Relaxed structures from a DFT study of Bi on P's site at the P core of the 90° Shockley partial in InP (F-43m)

They can include metastable forms and reference structures, such as a clean host or a free molecule. Learned potentials proposed many of the starting structures, and made any amorphous part.

The defect in the dipole's cell (BiIn288P287, charge +2, net moment 2 μB), relaxed in r2SCAN:
576
Lattice="20.4103 -20.5032 0.021 22.9027 20.5032 -0.0398 0 0 16.707" pbc="T T T"
P 11.42 -10.674 0.021
P 21.135 -7.264 0.005
P 28.273 -7.288 0.004
In 30.67 -6.479 0.025
In 8.952 -6.394 0.013
In 23.544 -6.4 0.003
P 30.714 -3.926 0.013
P 8.861 -3.832 0.011
P 23.689 -3.84 0
In 18.922 -2.989 0.001
In 26.097 -2.962 -0.008
P 3.584 -0.443 0.021
P 19.317 -0.45 0.002
In 8.178 0.441 0.038
P 36.874 2.937 -0.01
P 22.062 2.985 -0.006
P 15.007 3.106 -0.008
In 17.387 3.906 0.001
In 24.483 3.862 -0.009
P 17.444 6.445 0.007
P 24.595 6.416 -0.004
P 31.883 6.364 0.032
In 34.31 7.245 -0.007
In 19.837 7.285 -0.002
In 27.017 7.257 0
P 12.652 9.803 -0.012
P 19.844 9.834 0.003
P 27.052 9.82 -0.007
In 15.051 10.63 0.032
In 22.24 10.693 -0.01
In 29.469 10.677 0.003
P 29.44 13.242 -0.019
P 22.188 13.25 -0.018
In 17.395 14.027 -0.012
In 24.59 14.1 -0.025
In 31.863 3.782 0.101
P 15.01 13.173 0.083
In 33.14 -3.299 0.224
In 14.549 0.599 0.203
Bi 33.786 -0.564 0.888
In 12.047 0.636 1.434
P 36.248 -0.625 1.838
P 12.746 -3.718 1.945
In 12.671 -6.308 2.036
In 25.365 0.444 1.988
In 40.876 0.445 2.028
P 11.436 3.065 2.009
In 6.755 3.902 2.03
In 13.801 3.968 2.047
In 9.065 7.301 2.037
In 23.232 17.509 2.042
P 22.882 20.059 2.027
P 17.632 -17.51 2.084
In 20.039 -16.65 2.086
P 19.917 -14.097 2.089
P 27.09 -14.062 2.074
In 15.031 -13.269 2.096
In 22.318 -13.239 2.087
P 15.036 -10.688 2.092
P 22.285 -10.685 2.088
P 29.45 -10.67 2.082
In 31.863 -9.893 2.093
In 10.216 -9.778 2.112
In 17.463 -9.827 2.094
In 24.682 -9.821 2.09
P 31.851 -7.359 2.096
P 17.514 -7.259 2.1
P 24.715 -7.268 2.091
P 10.234 -7.189 2.098
In 19.941 -6.408 2.094
In 27.112 -6.418 2.09
P 27.216 -3.861 2.083
P 5.222 -3.829 2.097
P 20.089 -3.847 2.099
In 36.557 -3.152 2.11
In 7.644 -2.96 2.131
In 22.515 -2.972 2.082
In 29.612 -3.029 2.106
In 15.277 -2.944 2.066
P 29.997 -0.479 2.053
P 15.851 -0.445 2.146
P 22.92 -0.43 2.059
In 4.768 0.436 2.111
In 18.241 0.428 2.125
P 4.401 2.978 2.068
P 18.498 2.979 2.09
P 25.704 2.988 2.065
In 35.551 3.711 2.095
In 28.164 3.816 2.079
In 20.896 3.853 2.088
P 35.51 6.312 2.07
P 21.002 6.408 2.088
P 28.241 6.385 2.082
P 13.848 6.492 2.085
In 30.671 7.242 2.121
In 16.258 7.272 2.096
In 23.403 7.277 2.085
P 16.253 9.812 2.116
P 23.436 9.836 2.081
P 30.703 9.823 2.09
In 18.643 10.668 2.092
In 25.845 10.69 2.078
P 18.59 13.218 2.089
P 25.811 13.252 2.067
In 20.976 14.088 2.072
In 28.224 14.11 2.071
P 20.845 16.644 2.05
In 34.244 -6.559 2.236
P 7.23 -0.41 2.22
P 33.003 2.955 2.282
P 34.194 -4.025 2.396
In 32.184 0.573 2.922
P 12.187 -0.402 3.851
In 37.181 0.435 4.03
In 11.605 -2.908 4.094
P 26.376 -0.443 4.149
P 39.643 -0.437 4.079
In 1.149 0.436 4.144
In 28.75 0.422 4.079
P 14.91 2.982 4.124
P 7.919 3.126 4.146
In 39.304 3.845 4.13
In 10.306 3.976 4.1
P 10.264 6.502 4.125
P 24.446 16.644 4.135
In 19.657 17.521 4.137
P 21.236 -17.519 4.175
In 23.626 -16.649 4.175
P 16.283 -14.1 4.178
P 23.51 -14.101 4.177
In 18.702 -13.245 4.176
In 25.898 -13.24 4.173
P 11.423 -10.679 4.193
P 18.677 -10.686 4.177
P 25.856 -10.694 4.176
In 28.249 -9.859 4.171
In 13.836 -9.773 4.171
In 21.089 -9.832 4.177
P 21.133 -7.275 4.178
P 28.248 -7.321 4.177
P 13.862 -7.186 4.153
In 30.662 -6.587 4.185
In 16.313 -6.374 4.185
In 23.537 -6.408 4.176
In 9.025 -6.277 4.188
P 30.632 -4.062 4.172
P 23.668 -3.853 4.173
P 37.727 -3.92 4.217
P 16.426 -3.808 4.195
P 9.055 -3.665 4.187
In 3.943 -3.003 4.175
In 18.895 -2.973 4.182
In 26.071 -2.994 4.168
P 3.56 -0.456 4.16
P 19.333 -0.439 4.24
In 14.644 0.425 4.205
In 21.768 0.436 4.178
P 29.353 2.94 4.197
P 22.079 2.984 4.168
P 36.871 2.973 4.161
In 17.314 3.834 4.169
In 24.499 3.854 4.156
P 17.408 6.389 4.183
P 24.612 6.415 4.164
In 34.316 7.238 4.164
In 12.666 7.305 4.173
In 19.806 7.25 4.174
In 27.031 7.275 4.165
P 12.648 9.836 4.179
P 19.83 9.805 4.176
P 27.076 9.844 4.162
In 15.063 10.608 4.217
In 22.225 10.675 4.169
In 29.496 10.721 4.17
P 22.178 13.233 4.159
P 29.503 13.304 4.153
In 17.411 14.034 4.195
In 24.578 14.087 4.152
In 8.272 0.621 4.317
P 31.868 6.407 4.255
P 15.044 13.14 4.275
In 31.834 3.848 4.363
In 32.922 -3.121 4.456
P 32.182 -0.643 5.235
In 10.967 0.633 5.797
P 30.094 -0.637 6.001
P 36.127 -0.493 6.134
In 40.866 0.438 6.161
P 4.4 2.989 6.243
P 11.431 3.09 6.194
In 13.85 3.881 6.236
P 13.838 6.426 6.246
In 9.069 7.301 6.223
In 25.845 10.678 6.249
P 25.807 13.24 6.238
In 20.983 14.089 6.249
In 28.218 14.096 6.234
P 20.852 16.647 6.227
In 23.237 17.516 6.224
P 22.891 20.069 6.194
P 17.617 -17.516 6.263
In 20.029 -16.656 6.264
P 19.908 -14.101 6.268
P 27.092 -14.058 6.271
In 15.076 -13.222 6.267
In 22.312 -13.246 6.268
P 15.053 -10.654 6.257
P 22.278 -10.692 6.269
P 29.454 -10.663 6.261
In 31.86 -9.863 6.289
In 10.217 -9.78 6.281
In 17.479 -9.817 6.265
In 24.675 -9.831 6.264
P 17.525 -7.257 6.261
P 24.701 -7.28 6.267
P 31.849 -7.326 6.297
P 10.232 -7.19 6.276
In 27.101 -6.452 6.27
In 19.949 -6.408 6.266
In 12.669 -6.314 6.261
P 20.091 -3.852 6.263
P 27.171 -3.902 6.268
P 5.212 -3.847 6.254
P 12.736 -3.72 6.261
In 29.564 -3.142 6.254
In 7.631 -2.971 6.254
In 22.513 -2.981 6.264
In 36.516 -3.041 6.27
In 15.243 -2.922 6.301
P 7.07 -0.451 6.293
P 22.903 -0.439 6.275
In 4.67 0.442 6.251
In 18.092 0.432 6.307
In 25.304 0.465 6.266
P 18.477 2.972 6.258
P 25.674 3.003 6.26
In 20.888 3.84 6.252
In 35.653 3.85 6.281
In 6.761 3.905 6.264
In 28.116 3.856 6.251
P 20.998 6.399 6.259
P 28.224 6.416 6.265
P 35.561 6.408 6.254
In 16.242 7.248 6.276
In 23.403 7.265 6.251
In 30.647 7.287 6.321
P 16.251 9.791 6.302
P 23.435 9.825 6.253
P 30.694 9.854 6.273
In 18.645 10.644 6.269
P 18.607 13.192 6.271
In 34.242 -6.517 6.359
P 15.614 -0.377 6.41
P 33.226 2.959 6.428
P 34.194 -3.97 6.458
In 33.85 0.484 6.842
P 10.541 -0.469 8.064
In 29.066 0.443 8.211
In 37.369 0.397 8.169
In 25.899 -13.2 8.35
In 28.279 -9.811 8.349
P 13.888 -7.228 8.331
P 37.702 -3.926 8.347
P 16.471 -3.843 8.349
In 26.082 -2.962 8.349
In 11.283 -2.949 8.263
P 39.763 -0.454 8.275
P 26.592 -0.431 8.272
In 1.155 0.432 8.337
In 21.723 0.441 8.345
P 36.887 2.932 8.347
P 7.943 2.998 8.325
P 22.056 2.985 8.349
P 29.378 2.979 8.316
P 15.008 3.105 8.345
In 10.288 3.946 8.296
In 24.476 3.865 8.346
In 39.3 3.852 8.322
P 24.59 6.419 8.349
P 10.259 6.476 8.306
In 34.304 7.246 8.345
In 12.667 7.272 8.332
P 12.654 9.806 8.34
P 27.05 9.825 8.346
In 22.244 10.69 8.344
P 22.194 13.247 8.337
P 29.438 13.251 8.335
In 17.401 14.03 8.346
In 24.595 14.098 8.329
P 24.47 16.657 8.311
In 19.65 17.493 8.317
P 21.239 -17.521 8.35
In 23.627 -16.651 8.355
P 16.283 -14.092 8.359
P 23.52 -14.097 8.354
In 18.701 -13.238 8.358
P 11.417 -10.673 8.374
P 18.675 -10.678 8.358
P 25.878 -10.654 8.352
In 13.841 -9.803 8.352
In 21.088 -9.824 8.356
P 21.132 -7.265 8.359
P 28.304 -7.26 8.357
In 8.952 -6.392 8.366
In 16.33 -6.401 8.353
In 23.541 -6.402 8.357
In 30.706 -6.43 8.377
P 30.786 -3.866 8.365
P 8.862 -3.83 8.363
P 23.679 -3.841 8.355
In 3.974 -2.991 8.351
In 18.918 -2.99 8.357
P 19.31 -0.451 8.36
P 3.595 -0.442 8.377
In 8.182 0.442 8.391
In 17.389 3.901 8.354
P 17.448 6.438 8.36
P 31.877 6.365 8.388
In 19.84 7.281 8.352
In 27.01 7.263 8.355
P 19.849 9.829 8.359
In 15.051 10.637 8.381
In 29.463 10.689 8.36
P 15.013 13.183 8.431
In 31.858 3.784 8.458
In 33.193 -3.083 8.62
In 14.551 0.598 8.556
P 33.947 -0.614 9.256
In 12.048 0.636 9.788
P 36.018 -0.627 10.102
P 12.746 -3.716 10.299
P 17.641 -17.508 10.436
In 20.047 -16.645 10.44
P 19.919 -14.094 10.442
P 27.092 -14.06 10.428
In 15.03 -13.27 10.448
In 22.321 -13.237 10.44
P 15.035 -10.688 10.445
P 22.287 -10.683 10.44
P 29.451 -10.667 10.435
In 31.864 -9.892 10.444
In 17.462 -9.828 10.447
In 24.684 -9.819 10.442
P 31.848 -7.358 10.447
P 24.719 -7.267 10.441
In 19.94 -6.408 10.448
In 27.116 -6.418 10.439
In 12.671 -6.307 10.39
P 27.217 -3.862 10.43
In 22.511 -2.971 10.44
In 29.613 -3.038 10.44
In 15.276 -2.944 10.421
P 30.017 -0.496 10.353
P 22.914 -0.429 10.42
In 25.356 0.448 10.359
In 40.883 0.449 10.374
P 4.404 2.979 10.423
P 18.497 2.978 10.446
P 25.694 2.992 10.42
P 11.437 3.065 10.361
In 35.546 3.715 10.429
In 28.15 3.826 10.428
In 6.757 3.904 10.384
In 20.895 3.852 10.445
In 13.802 3.969 10.399
P 35.508 6.313 10.419
P 21.002 6.407 10.444
P 28.236 6.394 10.434
P 13.849 6.492 10.437
In 9.066 7.303 10.39
In 16.26 7.269 10.445
In 23.403 7.277 10.442
P 23.437 9.835 10.437
P 30.7 9.83 10.442
In 18.645 10.667 10.446
In 25.846 10.69 10.434
P 18.594 13.218 10.444
P 25.814 13.252 10.423
In 20.981 14.085 10.425
In 28.225 14.112 10.428
P 20.851 16.641 10.405
In 23.237 17.508 10.396
P 22.885 20.059 10.377
In 10.214 -9.775 10.465
P 17.513 -7.26 10.453
P 10.233 -7.187 10.452
P 5.225 -3.828 10.453
P 20.086 -3.847 10.455
In 36.525 -3.141 10.451
In 7.647 -2.959 10.485
P 15.849 -0.445 10.503
In 4.777 0.438 10.466
In 18.238 0.427 10.484
In 30.665 7.252 10.473
P 16.256 9.808 10.459
In 34.231 -6.542 10.566
P 7.236 -0.409 10.573
P 33.026 2.887 10.587
P 34.176 -4.005 10.737
In 32.324 0.419 10.96
P 12.183 -0.401 12.206
In 37.136 0.423 12.338
In 11.605 -2.907 12.449
P 39.613 -0.437 12.394
In 28.821 0.426 12.403
P 21.238 -17.519 12.529
In 23.627 -16.649 12.53
P 16.282 -14.102 12.529
P 23.509 -14.101 12.53
In 18.7 -13.246 12.528
In 25.897 -13.241 12.526
P 11.422 -10.68 12.544
P 18.678 -10.687 12.53
P 25.854 -10.695 12.529
In 28.247 -9.862 12.525
In 13.835 -9.773 12.524
In 21.09 -9.831 12.529
P 21.136 -7.273 12.53
P 28.245 -7.325 12.529
P 13.861 -7.186 12.506
In 30.659 -6.595 12.54
In 16.313 -6.373 12.539
In 23.541 -6.405 12.527
In 9.026 -6.278 12.543
P 30.634 -4.072 12.51
P 16.426 -3.808 12.55
P 23.678 -3.849 12.524
P 9.055 -3.666 12.542
In 3.945 -3.003 12.53
In 18.895 -2.972 12.539
In 26.082 -2.985 12.517
P 3.564 -0.456 12.51
P 26.43 -0.438 12.49
In 1.156 0.437 12.491
In 21.769 0.436 12.54
P 29.349 2.949 12.533
P 14.909 2.984 12.478
P 22.078 2.984 12.526
P 36.864 2.968 12.493
P 7.919 3.125 12.5
In 17.313 3.836 12.524
In 39.301 3.841 12.476
In 24.497 3.856 12.514
In 10.306 3.973 12.454
P 17.407 6.391 12.537
P 24.612 6.417 12.521
P 10.265 6.499 12.477
In 34.311 7.237 12.51
In 12.666 7.303 12.525
In 19.805 7.251 12.529
In 27.031 7.276 12.521
P 12.647 9.834 12.529
P 19.83 9.805 12.53
P 27.077 9.845 12.518
In 22.226 10.675 12.524
In 29.497 10.721 12.526
P 22.179 13.232 12.514
P 29.504 13.304 12.509
In 17.404 14.048 12.538
In 24.579 14.086 12.507
P 24.448 16.643 12.489
In 19.65 17.522 12.482
P 37.712 -3.899 12.556
P 19.334 -0.438 12.599
In 14.64 0.426 12.56
In 31.832 3.815 12.642
P 31.871 6.383 12.578
In 15.064 10.602 12.555
P 15.044 13.134 12.593
In 8.272 0.62 12.673
In 32.927 -3.141 12.808
P 32.241 -0.646 13.406
In 10.964 0.633 14.154
P 30.187 -0.632 14.304
P 36.152 -0.485 14.475
In 40.858 0.44 14.483
P 11.431 3.09 14.549
P 22.886 20.069 14.53
P 17.609 -17.515 14.611
In 20.024 -16.657 14.616
P 19.906 -14.102 14.621
P 27.089 -14.062 14.624
In 15.083 -13.213 14.619
In 22.31 -13.247 14.62
P 22.276 -10.692 14.621
P 29.448 -10.674 14.615
P 15.057 -10.647 14.61
In 31.854 -9.877 14.642
In 10.218 -9.783 14.633
In 17.484 -9.813 14.617
In 24.673 -9.83 14.616
P 17.53 -7.254 14.614
P 24.702 -7.278 14.619
P 10.232 -7.193 14.63
In 19.954 -6.406 14.619
In 27.102 -6.447 14.619
In 12.669 -6.315 14.615
P 27.184 -3.894 14.615
P 5.211 -3.849 14.61
P 20.1 -3.85 14.616
P 12.735 -3.721 14.615
In 29.581 -3.128 14.583
In 7.629 -2.972 14.608
In 22.524 -2.978 14.616
In 36.499 -3.043 14.623
P 7.067 -0.452 14.647
P 22.93 -0.439 14.626
In 4.667 0.44 14.606
In 25.342 0.457 14.607
P 4.397 2.987 14.598
P 18.477 2.975 14.614
P 25.682 3 14.612
In 20.887 3.841 14.608
In 6.759 3.902 14.618
In 13.85 3.882 14.591
In 28.123 3.853 14.595
In 35.664 3.871 14.619
P 13.837 6.428 14.6
P 20.998 6.4 14.615
P 28.23 6.412 14.616
P 35.569 6.425 14.602
In 9.067 7.293 14.576
In 16.239 7.253 14.628
In 23.403 7.266 14.607
P 23.434 9.826 14.609
P 30.699 9.839 14.621
In 18.64 10.649 14.617
In 25.845 10.677 14.606
P 18.599 13.198 14.615
P 25.806 13.239 14.594
In 20.978 14.091 14.598
In 28.218 14.094 14.59
P 20.846 16.649 14.573
In 23.231 17.516 14.572
P 31.84 -7.343 14.652
In 34.248 -6.578 14.692
In 15.243 -2.921 14.655
In 18.089 0.434 14.662
P 33.215 3.041 14.721
In 30.66 7.266 14.656
P 16.246 9.796 14.65
P 34.204 -4.046 14.774
P 15.612 -0.376 14.764
In 33.857 0.586 14.936
P 10.537 -0.47 16.421
In 37.406 0.41 16.52
In 11.282 -2.95 16.617
P 26.633 -0.434 16.618
P 39.795 -0.45 16.608
In 29.124 0.439 16.563
P 21.231 -17.525 16.702
In 23.62 -16.657 16.708
P 16.283 -14.091 16.712
P 23.513 -14.103 16.707
In 18.702 -13.239 16.713
In 25.892 -13.21 16.703
P 18.676 -10.678 16.711
P 25.865 -10.667 16.706
In 13.843 -9.802 16.706
In 21.089 -9.824 16.71
In 28.264 -9.833 16.702
P 13.89 -7.227 16.684
In 16.333 -6.4 16.705
P 37.7 -3.93 16.691
P 16.474 -3.842 16.702
In 3.969 -2.992 16.704
In 1.141 0.428 16.685
In 21.733 0.44 16.689
P 7.942 2.997 16.679
P 29.389 2.978 16.663
In 10.286 3.944 16.652
In 39.291 3.852 16.676
P 10.257 6.473 16.66
In 12.665 7.27 16.687
P 24.464 16.659 16.662
In 19.646 17.496 16.665
